Calculated properties

compound, space group, case, functional, result, measured
Mg3ZnO4, C2/c, -, DFT (PBEsol), density 4.451 g/cm³; mean distance to the nearest neighbour 2.104 Å; lattice constant a 10.34 Å; lattice constant b 5.977 Å; lattice constant c 5.180 Å; β of the conventional cell 109.5 °, -
LuHf₂NbO₈, Cmm2, -, DFT (LDA), density 8.517 g/cm³; mean distance to the nearest neighbour 2.011 Å; lattice constant a 6.745 Å; lattice constant b 6.831 Å; lattice constant c 6.371 Å; mean distance from the Lu site to its 6 nearest neighbours 2.170 Å, -
WNbCo₆, P-6m2, -, DFT (PBE), density 11.15 g/cm³; mean distance to the nearest neighbour 2.489 Å; lattice constant a 5.130 Å; lattice constant c 4.119 Å; mean distance from the Nb site to its 12 nearest neighbours 2.572 Å, -
ScNbSe4, P-6m2, -, PBE+D3(BJ), density 5.641 g/cm³; mean distance to the nearest neighbour 2.647 Å; lattice constant a 3.462 Å; lattice constant c 12.87 Å; mean distance from the Se site to its 3 nearest neighbours 2.647 Å, -
MnFePt₆, Fm-3m, -, DFT (PBEsol), density 18.36 g/cm³; mean distance to the nearest neighbour 2.736 Å; lattice constant a 7.739 Å; mean distance from the Pt site to its 12 nearest neighbours 2.736 Å, -
Tl-1201 (Sr₂CuTlO₅), -, -, DFT (PBE), density 6.807 g/cm³; mean distance to the nearest neighbour 2.187 Å; lattice constant a 3.752 Å; lattice constant c 9.065 Å; mean distance from the Sr site to its 9 nearest neighbours 2.687 Å, -
LiAlO₂, R-3m, -, DFT (PBEsol), density 2.798 g/cm³; mean distance to the nearest neighbour 1.799 Å; lattice constant a 2.871 Å; lattice constant c 16.44 Å; mean distance from the Li site to its 2 nearest neighbours 1.757 Å, LiAlO2 (phase not stated): density = 2.55 g/cm³
CsCl-type LiHg, Pm-3m, +1.5% uniaxial strain along [110], DFT (PBEsol), density 9.796 g/cm³; mean distance to the nearest neighbour 2.836 Å; shortest distance from Li to its first shell of neighbours 2.836 Å; longest distance from Li to its first shell of neighbours 2.841 Å; mean transverse strain -0.579 %, -
B1 ZrN, -, -, DFT (PBE), density 7.199 g/cm³; mean distance to the nearest neighbour 2.298 Å; lattice constant a 4.596 Å; mean distance from the Zr site to its 6 nearest neighbours 2.298 Å, "density = 7.09 g/cm³ (fcc), a = 4.62 Å (NaCl type (B1))"
rock-salt AlN, -, -, DFT (PBE), density 4.041 g/cm³; mean distance to the nearest neighbour 2.035 Å; lattice constant a 4.069 Å; mean distance from the Al site to its 6 nearest neighbours 2.035 Å, "a = 4.043 Å (rock salt (B1)); AlN (wurtzite, P63mc): density = 3.25 g/cm³ (300 K)"
Pb₂HfTiO₆, P4mm, -, DFT (PBEsol), density 9.171 g/cm³; mean distance to the nearest neighbour 2.042 Å; lattice constant a 5.632 Å; lattice constant c 4.205 Å; shortest distance from Pb to another atom 2.530 Å, -
GeHfCSn, P3m1, -, DFT (PBEsol), density 8.255 g/cm³; mean distance to the nearest neighbour 2.246 Å; lattice constant a 3.391 Å; lattice constant c 7.714 Å; mean distance from the Hf site to its first shell of neighbours 2.091 Å, -